With DFT-HSE06, we obtain for a (100) surface slab of TiIrAl2 (about 8 Å thick, with Pt for the outermost Al) an electronic density of states near the Fermi level (within about 0.2 eV) of 0.324 states/eV per atom.